Calculated properties

## rhombohedral PbSi<sub>5</sub>N<sub>8</sub> (R-3m, #166), under biaxial strain of +4.5% in the (0001) plane
DFT-PBEsol results
lowest optical phonon at the zone centre (negative if imaginary): 115.9 cm⁻¹

## cubic ordered Si<sub>0.125</sub>Ge<sub>0.875</sub> (P-43m, #215), under biaxial strain of +2% in the (110) plane
DFT-PBEsol results
lowest optical phonon at the zone centre (negative if imaginary): 74.16 cm⁻¹

## GeSe, sheet
DFT-PBE results
lowest optical phonon at the zone centre (negative if imaginary): 73.79 cm⁻¹

## Hg6S4SeTe (P3m1)
MACE-MPA-0 (machine-learned potential) results
lowest optical phonon at the zone centre (negative if imaginary): 14.81 cm⁻¹

## chalcopyrite AgGaSe<sub>2</sub> (I-42d, #122), under biaxial strain of -3.6% in the (001) plane
DFT-PBEsol results
lowest optical phonon at the zone centre (negative if imaginary): 22.92 cm⁻¹

## WZ AlAs
DFT-PBEsol results
lowest optical phonon at the zone centre (negative if imaginary): 67.06 cm⁻¹

## tetragonal ordered Ge<sub>0.1</sub>Si<sub>0.9</sub> (I-4, #82)
DFT (r2SCAN) results
lowest optical phonon at the zone centre (negative if imaginary): 158.9 cm⁻¹

## monoclinic ZnSnO<sub>3</sub> (C2/m, #12)
rigid-ion Morse (force field) results
lowest optical phonon at the zone centre (negative if imaginary): 84.68 cm⁻¹

## tetragonal ordered MgS<sub>0.5</sub>Te<sub>0.5</sub> (P-4m2, #115)
PW91 results
lowest optical phonon at the zone centre (negative if imaginary): 78.47 cm⁻¹

## InScO3 (P63/mmc)
PET-MAD-S 1.6 (machine-learned potential) results
lowest optical phonon at the zone centre (negative if imaginary): 71.55 cm⁻¹

## α-Ti
DFT (r2SCAN) results
lowest optical phonon at the zone centre (negative if imaginary): 146.7 cm⁻¹

## RbAu4Ga6 (P-6m2)
PET-OMat-S (machine-learned potential) results
lowest optical phonon at the zone centre (negative if imaginary): 44.11 cm⁻¹

## rhombohedral AgLiCl<sub>2</sub> (R-3m, #166), ε = +1% along [0001], all other strain components zero
DFT-PBEsol results
lowest optical phonon at the zone centre (negative if imaginary): 80.42 cm⁻¹

## trigonal CdZnSSe (P3m1, #156)
CHGNet 0.3.0+D3(BJ) (machine-learned potential) results
lowest optical phonon at the zone centre (negative if imaginary): 54.38 cm⁻¹

## trigonal InBN<sub>2</sub> (P3m1, #156)
DFT (LDA) results
lowest optical phonon at the zone centre (negative if imaginary): 183.0 cm⁻¹

## Ti<sub>2</sub>CSn MAX phase, under biaxial strain of +1.6% in the (0001) plane
PET-MAD-S 1.6 (machine-learned potential) results
lowest optical phonon at the zone centre (negative if imaginary): 57.51 cm⁻¹

## monoclinic CaCH<sub>2</sub>S<sub>3</sub>Cl (C2/m, #12)
SevenNet-0 (machine-learned potential) results
remark: doubtful: it relaxed to a cell whose proportions differ from the given one's by over 8%
lowest optical phonon at the zone centre (negative if imaginary): 32.50 cm⁻¹

## Ti3NiSi8 (Cmmm)
PET-OMat-S (machine-learned potential) results
lowest optical phonon at the zone centre (negative if imaginary): 40.21 cm⁻¹

## trigonal InAlAsSb (P3m1, #156), +0.5% [11-20] uniaxial strain
PET-OMat-S+D3(BJ) (machine-learned potential) results
lowest optical phonon at the zone centre (negative if imaginary): 35.00 cm⁻¹

## monoclinic Sb<sub>4</sub>O<sub>4</sub>SeTe (C2/m, #12)
MACE-MPA-0 (machine-learned potential) results
lowest optical phonon at the zone centre (negative if imaginary): -93.56 cm⁻¹

## AlTaO4 (Cmmm)
MACE-MPA-0 (machine-learned potential) results
lowest optical phonon at the zone centre (negative if imaginary): 125.0 cm⁻¹

## monoclinic Cd<sub>5</sub>Hg<sub>5</sub>S<sub>2</sub>Se<sub>8</sub> (Cm, #8)
Stillinger-Weber (force field) results
lowest optical phonon at the zone centre (negative if imaginary): 32.58 cm⁻¹

## tetragonal Lu<sub>2</sub>LaAlO<sub>6</sub> (I4/m, #87)
MACE-MPA-0 (machine-learned potential) results
lowest optical phonon at the zone centre (negative if imaginary): -266.8 cm⁻¹

## trigonal GePbCSn (P3m1, #156)
SevenNet-l3i5 (machine-learned potential) results
lowest optical phonon at the zone centre (negative if imaginary): 35.43 cm⁻¹